Eu2Rh3Sn5 (space group Cmc21) | PBE+U | V/N 22.5 Å³ per atom
EuTiO3 (space group Pm-3m), +2.4% biaxial strain in the (110) plane | PBEsol | largest local magnetic moment (spin contribution) 6.495 Bohr magnetons | energy difference ΔE with respect to the unstrained lattice 13.65 meV atom⁻¹ | average in-plane stress (tensile positive) 7.853 GPa
RuCoMnNi (space group Pmmm) | MACE-MPA-0 (machine-learned potential) (remark: without LO-TO splitting) | highest optical phonon frequency at Γ 232 cm-1
TiGa3 (space group Pm-3m) | r2SCAN | lowest Γ-point phonon frequency excluding acoustic modes (imaginary reported as negative) 146.5 cm-1
AlInGa4As6 (space group Cm), (001) in-plane biaxial strain of +2.4% | PBEsol | energy difference ΔE with respect to the unstrained lattice 12.07 meV atom⁻¹ | average in-plane stress (tensile positive) 3.268 GPa
InBN2 (space group P-62m) | LDA | V/N 11.9 Å³ per atom
calcite-type aluminum orthoborate (space group R-3c), (0001) in-plane biaxial strain of -3% | PBEsol (remark: without LO-TO splitting) | highest optical phonon frequency at Γ 1316 cm-1
Ni2TeCS2 (space group P2_1), (001) in-plane biaxial strain of +0.5% | PBE | longest C bond length in the first coordination shell 2.094 angstrom | strain component in the direction normal to (001) -0.449 %